MoSi2 in I4/mmm, cleavage through a sheet of Co on Mo sites in the (001) plane, C11b structure, 2.44 Co per nm² or 1 per 4 primitive cells of the plane, neutral cell, cut between atomic planes 1.33 Å apart, with Si outermost on both sides; r²SCAN (remark: not checked against measurements); change in unrelaxed cleavage energy per Co atom with respect to the pristine crystal: -1.33 eV; theoretical cohesive strength for rigid-block separation: 33.3 GPa; relative change in cohesive strength (peak traction) vs. the pure crystal: -5.7 %